{"formula": "polar orthorhombic (Pca21) HfO₂ with Sr on 3.12% of the cation sites and compensating vacancies on 1.56% of the O sites", "case": "coherent with the (111) plane of the polar phase at -3% biaxial strain, in its own most stable orientation, one SQS supercell (Hf₃₁SrO₆₃)", "xc": "DFT-PBEsol", "remark": "not checked against measurements", "energy relative to the polar Pca21 film [meV per formula unit]": -0.4}
{"formula": "antipolar o-Hf₀.₅Zr₀.₅O₂ (Pbca) with 3.12% Ca cation substitution compensated by 1.56% vacancies on the O sublattice", "case": "coherent with the (111) plane of the polar phase at +1% biaxial strain, in its own most stable orientation, one SQS supercell (Zr₁₆Hf₁₅CaO₆₃)", "xc": "DFT-PBEsol", "remark": "not checked against measurements", "energy relative to the polar Pca21 film [meV per formula unit]": -6.9}
{"formula": "t-phase Hf₀.₅Zr₀.₅O₂ (space group P42/nmc) with 6.25 cation% Ti", "case": "coherent with the (111) plane of the polar phase at -1% biaxial strain, in its own most stable orientation, one SQS supercell (Hf₁₅Zr₁₅Ti₂O₆₄)", "xc": "r2SCAN+rVV10", "remark": "this method missed its lab check; the tetragonal cell is distorted, and is tetragonal only on average", "energy relative to the polar Pca21 film [meV per formula unit]": 30.7}
{"formula": "tetragonal P42/nmc ZrO₂ with Y substituting 6.25% of the cation sites and charge-compensating vacancies on 1.56% of the O sites", "case": "coherent with the (001) plane of the polar phase at +2% biaxial strain, in its own most stable orientation, one SQS supercell (Zr₃₀Y₂O₆₃)", "xc": "DFT-PBEsol", "remark": "the same calculation in r2SCAN+rVV10 missed its lab check; the tetragonal cell is distorted, and is tetragonal only on average", "energy relative to the polar Pca21 film [meV per formula unit]": 4.6}
{"formula": "t-phase ZrO₂ (space group P42/nmc) with 6.25 cation% Ge", "case": "coherent with the (111) plane of the polar phase at 0% biaxial strain, in its own most stable orientation, one SQS supercell (Zr₃₀Ge₂O₆₄)", "xc": "HSE06 on r2SCAN+rVV10 geometries", "remark": "the same calculation in r2SCAN+rVV10 missed its lab check", "energy relative to the polar Pca21 film [meV per formula unit]": -10.9}
{"formula": "antipolar o-ZrO₂ (Pbca) with 3.12% Sr cation substitution compensated by 1.56% vacancies on the O sublattice", "case": "coherent with the (111) plane of the polar phase at +1% biaxial strain, in its own most stable orientation, one SQS supercell (Zr₃₁SrO₆₃)", "xc": "DFT-PBEsol", "remark": "not checked against measurements", "energy relative to the polar Pca21 film [meV per formula unit]": -5.2}
{"formula": "antipolar o-ZrO₂ (Pbca) with 6.25% Sc cation substitution compensated by 1.56% vacancies on the O sublattice", "case": "coherent with the (001) plane of the polar phase at +2% biaxial strain, in its own most stable orientation, one SQS supercell (Zr₃₀Sc₂O₆₃)", "xc": "DFT (LDA)", "remark": "not checked against measurements", "energy relative to the polar Pca21 film [meV per formula unit]": -21.0}
{"formula": "Pca2₁ HfO₂", "case": "lattice-matched to the polar phase's (001) plane under -3% biaxial strain, in its own preferred orientation by energy", "xc": "r2SCAN+rVV10", "remark": "not checked against measurements", "energy relative to the polar Pca21 film [meV per formula unit]": -67.8}
{"formula": "t-phase ZrO₂ (space group P42/nmc) with 6.25 cation% Ce", "case": "coherent with the (001) plane of the polar phase at 0% biaxial strain, in its own most stable orientation, one SQS supercell (Zr₃₀Ce₂O₆₄)", "xc": "DFT-r2SCAN", "remark": "the same calculation in r2SCAN+rVV10 missed its lab check", "energy relative to the polar Pca21 film [meV per formula unit]": 25.3}
{"formula": "Si-substituted HfO₂ (monoclinic, P21/c) with a Si cation fraction of 6.25%", "case": "coherent with the (001) plane of the polar phase at -3% biaxial strain, in its own most stable orientation, one SQS supercell (Hf₃₀Si₂O₆₄)", "xc": "DFT (LDA)", "remark": "not checked against measurements", "energy relative to the polar Pca21 film [meV per formula unit]": -49.7}
{"formula": "antipolar o-Hf₀.₅Zr₀.₅O₂ (Pbca) with 6.25% Al cation substitution compensated by 1.56% vacancies on the O sublattice", "case": "coherent with the (111) plane of the polar phase at -1% biaxial strain, in its own most stable orientation, one SQS supercell (Hf₁₅Zr₁₅Al₂O₆₃)", "xc": "DFT-PBEsol", "remark": "not checked against measurements", "energy relative to the polar Pca21 film [meV per formula unit]": -0.5}
{"formula": "vacancy-compensated Ca-doped HfO₂ (monoclinic, P21/c) with 3.12% Ca on cation sites and 1.56% vacancies on O sites", "case": "coherent with the (111) plane of the polar phase at +2% biaxial strain, in its own most stable orientation, one SQS supercell (Hf₃₁CaO₆₃)", "xc": "DFT-r2SCAN", "remark": "not checked against measurements", "energy relative to the polar Pca21 film [meV per formula unit]": -13.2}